Simulation summary

compound  space group  theory  mean atomic volume [Å³/atom]
Sn3PbS4  No. 221  PBEsol  24.2